Calculated properties

CdI2-type platinum(IV) oxide, calculated at 600 K
functional: r2SCAN+rVV10
median velocity of phonons carrying heat along the worst-conducting direction: 0.87 km s⁻¹
median lifetime of phonons carrying heat along the worst-conducting direction: 27 ps

spinel Y2MgS4, electron transport
functional: r2SCAN+SOC
maximum PF/τ at 300 K: 4.1 ×10¹⁰ W/(m K² s)
maximum PF/τ at 600 K: 15 ×10¹⁰ W/(m K² s)
maximum PF/τ at 900 K: 31 ×10¹⁰ W/(m K² s)